Simulation summary

## Bi₃TeO₇ (space group C222₁, orthorhombic), (100) face
DFT (r2SCAN) results
remark: perhaps lowered by a distortion
specific surface energy: 0.03 J m-2

## Ga₂TeS₅ (space group P1, triclinic)
r²SCAN+rVV10, without spin-orbit coupling, averaged at 300 K, over all directions results
direction-averaged hole mass: 1.92 m0

## Ir₂Sn₃ (space group P6₃/mmc, hexagonal)
DFT (r2SCAN) results
magnetic moment: 0.00 μB per atom

## ZrFeSb (space group F4̄3m, cubic), (110) face
DFT (r2SCAN) results
specific surface energy: 1.43 J m-2